Simulation summary

With r2SCAN+rVV10, we obtain for rhombohedral ZnScGaO4 (space group #160) a total magnetic moment per atom of 0.00 μB/atom.
Calculations on hexagonal Ni2SbTe (space group #187) with r2SCAN+rVV10 yield a total magnetic moment per atom of 0.00 μB/atom.
Calculations on orthorhombic ordered ZnTe0.5S0.5 (space group #33) with r2SCAN+rVV10 yield a total magnetic moment per atom of 0.00 μB/atom.
Calculations on monoclinic V15GeP64 (space group #5) with r²SCAN (remark: the magnetic order is undecided) yield a total magnetic moment per atom of 0.01 μB/atom.